First-principles data

bare monoclinic HfO2(-111), one impact of a neutral 25 eV Br atom, incident along the normal, aimed at a point 0.1 Å from the highest Hf atom, on a line that passes 1.69 Å from O at the top and 0.10 Å from Hf 0.9 Å below the top, slab at 0 K
functional: r2SCAN molecular dynamics
remark: one trajectory, not a mean
largest depth attained by Br along the inward normal from the uppermost host atom (negative above it): -0.64 Å
projectile–Hf distance of closest approach: 1.66 Å
projectile–O distance of closest approach: 1.97 Å